{"formula": "AgCu₃Se₃", "sg": "R-3", "xc": "r2SCAN meta-GGA", "maximum ρλ over the transport axes [×10⁻¹⁶ Ω m²]": 26.9}
{"formula": "Zr₃Mn₈Zn", "sg": "P3m1", "xc": "r2SCAN meta-GGA", "maximum ρλ over the transport axes [×10⁻¹⁶ Ω m²]": 55.1}